DFT results

[r2SCAN+rVV10] NH2/NH-terminated a-Si3N4 with 6.9 HF/nm² adsorbed (rearranged structure), cell area 1.16 nm² (remark: a rebuilt layer, which a real surface needn't reach; one patch of a glass that a learned potential made): mean Bader charge before modification of surface N bonded to 1 H of the added atoms = -2.13 e, mean net atomic charge (Bader) after modification, surface N with 1 added H neighbours = -1.70 e, pre-modification average N–Si back-bond distance (bonds that remain unbroken) at surface N sites that bind 1 added H = 1.750 Å, dbb(N–Si), mean over intact back bonds, after modification, surface N bonded to 1 added H = 1.719 Å
[B2GP-PLYP-D3(BJ)//ωB97X-D3(BJ)] vapor-phase elimination of atomic O from V(O)H2 to give VH2 (remark: not checked against measurements): dissociation energy at 0 K = 6.62 eV
[ωB97M-V/SMD//B3LYP-D4 with no outer waters] aqueous [Sb(NH2OH)(OH)3] complex, seesaw, singlet, ligand bound by 1 amine N, protonated at O on N; ligand, in any protonation state: hydroxylamine: Sb IAO atomic charge = 1.58 e, intrinsic atomic orbital (IAO) charge of the NH2OH ligand = 0.07 e, IAO charge per coordinated OH group (avg.) = -0.55 e, net atomic charge of the most positive H from IAO population analysis = 0.392 e
[LAK on r2SCAN geometries] amorphous indium gallium zinc oxide with an atomic ratio of In:Ga:Zn = 2:2:1, O atom (bonded to 1 In and 2 Zn at 1.87 to 2.10 Å), defect-free, melt-quenched sample 7 (remark: such values missed their lab check; a learned potential made the glass): oxygen-17 quadrupolar coupling C_Q = 4.52 MHz
[DD-r2SCAN] low quartz (silicon(IV) oxide), substitutional Pt impurity at the Si site, total spin moment of 1 μB in the +1 charge state and 2 μB in the 0 charge state (remark: the spin is unsure): (+/0) thermodynamic transition level above the valence band edge = 2.61 eV, donor ionization energy (+/0) = 7.97 eV
[r2SCAN with spin–orbit coupling + Boltzmann transport with a constant relaxation time] Li2AuGa [F-43m, #216], relaxed using the r2SCAN functional (remark: the same calculation in r2SCAN missed its lab check on Hall coefficients for a constant mean free path): low-field Hall coefficient R0 at T = 295 K = 1.03 ×10⁻¹⁰ m³/C
[scalar-relativistic ωB97M-V] an isolated pair of neutral Al and Cl atoms, lowest electronic state found, head-on collision, by centre-of-mass energy (remark: not checked against measurements): minimum internuclear distance at a collision energy of 1 eV = 1.543 Å, minimum internuclear distance at a collision energy of 3 eV = 1.490 Å, minimum internuclear distance at a collision energy of 10 eV = 1.365 Å, minimum internuclear distance at a collision energy of 30 eV = 1.173 Å, minimum internuclear distance at a collision energy of 100 eV = 0.876 Å, minimum internuclear distance at a collision energy of 300 eV = 0.623 Å
[B2GP-PLYP-D3(BJ)//ωB97X-D3(BJ)] gas-phase electron-impact dissociative ionization Te(CF3)Cl + e⁻ → CF3⁺ + TeCl + 2e⁻ (remark: not checked against measurements): 0 K thermochemical limit for the reaction = 11.06 eV
[HISS] V_N near the Si3N4/GaN interface on the polar faces of GaN, 5.3 Å into amorphous Si3N4 from interface 2 (N face, (000-1), of GaN), site bonded to 3 Si (remark: one site in one model; includes a wider rearrangement of the stack; the defect moves or rebonds away from this site; not converged with the cell's size; the same calculation in HSE06 missed its lab check): defect transition level (+3/+1) above EV of GaN = 1.89 eV
[r2SCAN meta-GGA] low-density amorphous InGaZnO4 (5.53 g/cm³), Ga atom (bonded to 4 O; 2.39 Å from the defect) at interstitial H (charge -1; as a hydroxyl; nearest metals Ga at 2.4 Å, In at 2.6 Å, In at 2.8 Å, Ga at 2.8 Å and In at 2.8 Å) (remark: not checked against measurements; a learned potential made the glass; the structure isn't a minimum in HSE06; metals trap two of the electrons, and in HSE06 such forms are almost never as stable as charge +1; includes a lasting rearrangement of the glass; without the cell's charged background, about 0.2 eV higher per unit of positive charge; with the core hole its sign may differ): initial-state Ga 1s binding energy relative to the average for gallium in the defect-free film = 0.09 eV, initial-state Ga 1s core-level shift (CLS) from the same atom's binding energy in the pristine structure = -0.03 eV
[rev-vdW-DF2//r2SCAN+rVV10] initially bare Mo(110), after adsorbing 3.6 N per nm², reaction N(g) → N(surface), 0.84 nm² cell (remark: r2SCAN+rVV10 missed its lab check): integral reaction energy at this coverage, averaged from zero coverage = -7.04 eV
[r2SCAN with semicore states] amorphous indium gallium zinc oxide with an atomic ratio of In:Ga:Zn = 3:1:2, Ga atom (bonded to 4 O at 1.85 to 1.91 Å), defect-free, melt-quenched sample 3 (remark: such values missed their lab check; a learned potential made the glass; the sign means little, as η is near 1): C_Q (e²qQ/h) of ⁷¹Ga = 14.0 MHz
[r2SCAN+rVV10] one Zn atom on free-standing nanoporous graphene with a H-terminated one-ring pore (6 C atoms removed, 6 rim atoms each bonded to one H), adsorbed state, 72-atom supercell of the sheet: adatom-side work function = 4.22 eV
[r2SCAN+rVV10] t-phase ZrO2 (P42/nmc) with 3.12% Zn (cation-site basis) and 1.56% compensating O vacancies (O-site basis), zero external stress, random alloy modelled by one Zr31ZnO63 SQS (remark: this method missed its lab check): εr^S (static, mean) = 46.2, lowest principal static κ at fixed strain = 19.1, intermediate principal static dielectric constant (strain-clamped) = 58.3, maximum principal static dielectric constant, strain-clamped = 61.4
[r2SCAN+rVV10] unsupported w-AlN(0001) film (P6_3mc, 6 cation layers), 2×2 slab model with a 33 Å² cross section, Cl⁻/H⁺ added to the positive/negative side, 2 per side (remark: not checked against measurements): mean bond length of Cl bound to 1 cation (at the polarization's positive face) = 2.15 Å, mean Bader charge of Cl bound to 1 cation (at the polarization's positive face) = -0.83 e, ⟨dM–Cl⟩ for μ_2-Cl at the positive polar surface = 2.40 Å, avg. Bader charge of Cl (CN = 2, +P surface) = -0.83 e, ⟨dM–N⟩ for μ_4-N at the positive polar surface = 1.89 Å, avg. Bader charge of N (CN = 4, +P surface) = -2.41 e
[rev-vdW-DF2] Cl adatom on freestanding monolayer 1T-ZrS2: favored charge state with the Fermi energy at the gap centre = -1 e